DFT results

When trigonal ReMo2S3Se3 (P3m1) is calculated with rev-vdW-DF2, the V/N is 18.9 Å³/atom.

We ran OFR2 on rhombohedral Cr3Mo3Si2 (R-3) (external pressure of 5 GPa) and found that its V/N is 12.6 Å³/atom.